Within ωB97X-D3(BJ), gaseous WF5(OtBu)⁺ (doublet, cation of: (tert-butoxo)pentafluorotungsten) (remark: the ion is at best metastable) is found to have a Hirshfeld charge on W of 1.03 e, an algebraically smallest Hirshfeld charge of an individual fluorine atom of -0.16 e, a most positive Hirshfeld charge on a single F atom of -0.10 e, a Hirshfeld partial charge of the tert-butoxo ligand of 0.62 e, an integrated spin density on the W atom (Hirshfeld partitioning) of 0.01 and a lowest Hirshfeld spin population on a single F atom of 0.00.
Within LC-ωPBE-D3(BJ)/SMD//B3LYP-D4, Si–N bond cleavage in Si(NH₂)₃-NHSi(CH₃)₃ (a cluster model of SiCN) by H₃PO₄ in aqueous solution (3 extra explicit H2O, [etchant] = 1 M, associative alternative to the lowest pathway found) (remark: this method missed its lab check; ωB97M-V's Si-N barriers are far below those from measured etch rates) is found to have an effective activation Gibbs energy at 25 °C (maximum rise above the lowest preceding minimum, reactants included) of 58.1 kJ/mol.
Within r²SCAN+rVV10//rev-vdW-DF2, CH₃C(CH₂)OH on Al/Rh-terminated RhAl(110) (remark: the same calculation in rev-vdW-DF2 missed its lab check on binding energies) is found to have an adsorption Gibbs free energy ΔG_ads(T, p) at T = 200 °C and p = 10 Pa, harmonic approximation of 0.06 eV, an adsorption Gibbs free energy ΔG_ads(T, p) at T = 300 °C and p = 10 Pa, harmonic approximation of 0.33 eV and an adsorption Gibbs free energy ΔG_ads(T, p) at T = 400 °C and p = 10 Pa, harmonic approximation of 0.60 eV.
Within harmonic transition-state theory on r²SCAN+rVV10//rev-vdW-DF2, SiI(ads) → I(ads) + Si(ads) on IrSi(011) (Si termination, cell axes b < a < c) (remark: the same calculation in rev-vdW-DF2 missed its lab check on barriers) is found to have a lg(k_rev/s⁻¹) at 300 °C, site-normalised, unit coverages of 10.0.